Calculations on an O atom (bonded to 1 In and 2 Ga; 3.01 Å from the defect) at an O vacancy holding one H (charge -1; as H on metal; the missing O was bonded to 1 In, 1 Ga and 2 Zn; nearest metals Ga at 1.9 Å, Zn at 2.4 Å, Zn at 2.5 Å, In at 2.9 Å and Ga at 3.4 Å) in amorphous InGaZnO4 (cooled at 270 K/ps) with HSE06 on r2SCAN geometries (remark: such values missed their lab check; a learned potential made the glass; it may ionize in a larger cell; metals trap two of the electrons, and in HSE06 such forms are almost never as stable as charge +1) yield a quadrupole coupling C_Q of ¹⁷O of 5.26 MHz.